DFT results

orthorhombic AlPd₃Ag₅ (Imm2), (010) in-plane biaxial strain of +2.4% / EAM (force field) / ΔE vs. the undeformed cell: 10.07 meV atom⁻¹ / average in-plane normal stress (+ tensile, − compressive): 4.021 GPa
NbVRu4Zn2 (P4/mmm), -1% uniaxial strain along [110] / PET-OMAD-S (machine-learned potential) / ΔE vs. the undeformed cell: 1.332 meV atom⁻¹ / uniaxial stress (+ tensile, − compressive): -3.087 GPa